TiAg2 in I4/mmm | PBEsol+SOC (remark: doubtful: it includes the strain energy of another functional's geometry) | relative energy vs. the P4/nmm polymorph: 59.62 meV atom⁻¹
TaVGe in I4/mmm | optB88-vdW (remark: doubtful: it includes the strain energy of another functional's geometry) | relative energy vs. the P4/nmm polymorph: 11.36 meV atom⁻¹
NbNiGe in I4/mmm | HSE06 hybrid DFT (remark: doubtful: it includes the strain energy of another functional's geometry) | relative energy vs. the P4/nmm polymorph: 5.24 meV atom⁻¹
V2Pd in Fd-3m | HSE06 hybrid DFT (remark: doubtful: it includes the strain energy of another functional's geometry) | relative energy vs. the P4/nmm polymorph: 112.1 meV atom⁻¹
IrB in Pnma | MACE-MPA-0 (machine-learned potential) | relative energy vs. the P4/nmm polymorph: -16.12 meV atom⁻¹